Si, point defect Mn$_{\mathrm{i}}$, charge +1, spin 2, about C3v symmetry, nucleus: Si with 4 Si at 2.34 to 2.41 Å and 1 Mn at 2.47 Å, 2.47 Å from the atom with the most spin, mean of 3 alike | PBEsol on HSE06 geometries (remark: the isotropic part lacks core polarization) | ²⁹Si a$_{iso}$: 3.98 MHz | silicon-29 dipolar hyperfine coupling constant (A∥ − A$_{iso}$)/2: 1.35 MHz
beta-Si$_{3}$N$_{4}$, nearest-neighbor C$_{\mathrm{N}}$–O$_{\mathrm{i}}$ pair, charge +2, spin 1/2, on the N site with 3 Si at a mean 1.73 Å, about C1 symmetry, nucleus: Si with 3 N at 1.67 to 1.70 Å and 1 O at 1.78 Å, 2.62 Å from the atom with the most spin | hybrid DFT (HSE06) (remark: the isotropic part lacks core polarization) | ²⁹Si a$_{iso}$: -31.3 MHz | silicon-29 dipolar hyperfine coupling constant (A∥ − A$_{iso}$)/2: -2.76 MHz
4H-SiC in P63mc, C on Si's site next to a vacancy of Si, 4H polytype, charge -3, spin 1/2, on the hexagonal site of Si and the quasi-cubic site of Si, about Cs symmetry, nucleus: Si with 4 C at 1.86 to 1.92 Å, 1.88 Å from the atom with the most spin, mean of 2 alike | DD-PBE0 on HSE06 geometries (remark: the isotropic part lacks core polarization) | ²⁹Si a$_{iso}$: 35.3 MHz | silicon-29 dipolar hyperfine coupling constant (A∥ − A$_{iso}$)/2: 1.05 MHz